DFT results

## WMo6 in Fmmm, -3% biaxial strain in the (010) plane, other dimensions held
DFT (PBEsol) results
density of states within about 0.2 eV of the Fermi level: 0.552 states/eV per atom
energy relative to the unstrained cell: 62.99 meV/atom
mean in-plane stress, positive in tension: -23.14 GPa

## sodium lithium tantalum selenide NaLiTa2Se6 in Cmmm
DFT-LDA results
density of states within about 0.2 eV of the Fermi level: 0.244 states/eV per atom

## rocksalt titanium carbide, at a pressure of 8 GPa
AM05 results
density of states within about 0.2 eV of the Fermi level: 0.148 states/eV per atom

## zirconium titanium nitride Zr3TiN4 in Pm-3m
WC results
density of states within about 0.2 eV of the Fermi level: 0.387 states/eV per atom

## Nb2Mo5 intermetallic in Fmmm, uniaxial strain ε = -2% along [100]
DFT (PBE) results
density of states within about 0.2 eV of the Fermi level: 0.527 states/eV per atom

## CoNi2Cu intermetallic in Cmmm
DFT (PBE) results
density of states within about 0.2 eV of the Fermi level: 1.268 states/eV per atom
mean Fermi velocity: 2.340 10⁵ m/s
spin polarisation near the Fermi level: -72.67 %
largest spin moment on one atom: 1.714 μB
Drude plasma energy (mean over directions): 5.890 eV
resistivity times mean free path, ρλ (mean over directions): 6.685 10⁻¹⁶ Ω m²

## MnFePtCo5 in Pmmm
DFT (PBEsol) results
remark: doubtful
density of states within about 0.2 eV of the Fermi level: 1.474 states/eV per atom
spin polarisation near the Fermi level: -5.44 %

## C15 HfNi2
r2SCAN meta-GGA results
density of states within about 0.2 eV of the Fermi level: 0.561 states/eV per atom
shear modulus (Hill average): 94.27 GPa
Young's modulus (Hill average): 243.4 GPa
elastic constant C11: 308.0 GPa
elastic constant C12: 137.5 GPa
elastic constant C44: 100.8 GPa

## platinum palladium silicide PtPdSi2 in Pmc2_1, under biaxial strain of +3.6% in the (010) plane
MS2 results
density of states within about 0.2 eV of the Fermi level: 0.248 states/eV per atom

## copper(II) sulfide (CuS) in P4_2/mmc
DFT (PBEsol) results
density of states within about 0.2 eV of the Fermi level: 0.373 states/eV per atom
mean Fermi velocity: 6.529 10⁵ m/s

## Ni2NBr in P-6m2, at a pressure of 10 GPa
DFT-LDA results
density of states within about 0.2 eV of the Fermi level: 1.037 states/eV per atom
mean Fermi velocity: 2.244 10⁵ m/s
largest spin moment on one atom: 0.000 μB

## platinum palladium silicide Pt3PdSi4 in Pm, under biaxial strain of -1% in the (010) plane
DFT (PBEsol) results
density of states within about 0.2 eV of the Fermi level: 0.223 states/eV per atom
energy relative to the unstrained cell: 1.881 meV/atom
mean in-plane stress, positive in tension: -2.099 GPa

## WC-type NbN in P-6m2, +0.5% biaxial strain in the (0001) plane
r2SCAN meta-GGA results
density of states within about 0.2 eV of the Fermi level: 0.086 states/eV per atom
energy relative to the unstrained cell: 1.270 meV/atom
mean in-plane stress, positive in tension: 3.769 GPa

## copper tin germanide Cu6SnGe in Pmm2
optB88-vdW results
density of states within about 0.2 eV of the Fermi level: 0.281 states/eV per atom

## Pb2SbBr in P4/mmm, fixed Pb2SbCl cell
DFT (PBE) results
density of states within about 0.2 eV of the Fermi level: 0.254 states/eV per atom

## tetragonal Ba122 in I4/mmm, under biaxial strain of +2% in the (001) plane
DFT (PBEsol) results
density of states within about 0.2 eV of the Fermi level: 0.533 states/eV per atom
energy relative to the unstrained cell: 5.931 meV/atom
mean in-plane stress, positive in tension: 2.632 GPa